Simulation summary

Compound, Case, Functional, Remark, Result
"Mo(110)-(2×1)-O (θ = 1/2, 3-fold hollow sites)", "C atom (in C2H5S; bonded to 3 H and C) of reacted EtSH (split into C2H5S (on Mo) and H (on Mo)), at a coverage of 0.89/nm²", PBEsol ΔSCF on r²SCAN+rVV10 geometries, "its lab check passed, but had no case like this; other products may be lower; the hole is probably overscreened in this small cell", "C 1s BE (vs. EF, one-point calibration to experiment) 284.93 eV"
bare InP (110) substrate, "C atom (bonded to 3 H and O) of intact adsorbed MeOH, at a coverage of 0.68/nm²", PBEsol ΔSCF on r²SCAN+rVV10 geometries, "its lab check passed, but had no case like this", carbon 1s ionisation energy referred to the adsorbate-free surface's vacuum level after calibration against a single measured line 291.54 eV
bare Ru(0001), "C atom (in C2H3O; bonded to 3 H and C) of reacted MeCHO (split into C2H3O (on Ru) and H (on Ru)), coverage 0.99 per nm²", r²SCAN ΔSCF on r²SCAN+rVV10 geometries, other products may be lower, "C 1s BE (vs. EF, one-point calibration to experiment) 284.41 eV"
pristine p(2×2)-reconstructed Si(100) with buckled dimers, "C atom (bonded to 3 H and N; one of 2 alike) of intact adsorbed SiH3(NMe2), at a coverage of 0.85/nm²", r²SCAN ΔSCF on r²SCAN+rVV10 geometries, "its lab check passed, but had no case like this; at best metastable, as a reacted form is lower", carbon 1s ionisation energy referred to the adsorbate-free surface's vacuum level after calibration against a single measured line 290.99 eV
bare RuAl (110) substrate, "C atom (in C4H11NSi; bonded to 3 H and C; C-C 1.52 Å) of reacted SiH3(NEt2) (split into C4H11NSi (on Al and Ru) and 2 × H (on Ru)), at a coverage of 1.00/nm²", PBEsol ΔSCF on r²SCAN+rVV10 geometries, "its lab check passed, but had no case like this; other products may be lower; the hole is probably overscreened in this small cell; a charge-transfer final state, so the main line may lie higher", "C 1s BE (vs. EF, one-point calibration to experiment) 285.27 eV"
"dehydrated a-SiO2 surface carrying free OH groups (1.4 per nm²) alongside strained, exposed Si atoms", "C atom (bonded to H and 2 C; one of 5 alike) of intact adsorbed aniline, at a coverage of 0.69/nm²", HSE06 ΔSCF on r²SCAN+rVV10 geometries, "its lab check passed, but had no case like this; one small patch, and a learned potential made the glass; the surface is metastable, as it has a lower form", carbon 1s ionisation energy referred to the adsorbate-free surface's vacuum level after calibration against a single measured line 290.72 eV
adsorbate-free Ir (111) facet, "C atom (in C14H17Ru; bonded to H, 2 C and Ru; one of 7 alike) of the adsorbed product of the step Ru(EtCp)2 → C14H17Ru* + H* (Ru(EtCp)2 dissociates at a C-H bond of an ethyl's CH3), at a coverage of 0.98/nm²", r²SCAN ΔSCF on r²SCAN+rVV10 geometries, "its lab check passed, but had no case like this; the product may have lower forms; a charge-transfer final state, so the main line may lie higher", "C 1s BE (vs. EF, one-point calibration to experiment) 284.69 eV"
amorphous Al2O3 with a surface OH density of 7.2 nm⁻², "C atom (bonded to 2 H, O and C) of intact adsorbed EtOH, at a coverage of 0.90/nm²", HSE06 ΔSCF on r²SCAN+rVV10 geometries, "one small patch, and a learned potential made the glass; the surface is metastable, as it has a lower form", carbon 1s ionisation energy referred to the adsorbate-free surface's vacuum level after calibration against a single measured line 292.74 eV